a fit to the RPA's screening (on r²SCAN's bands) gives monoclinic RbAlS3 [Cc, No. 9] an inverse range of the screening of 1.19 Å⁻¹.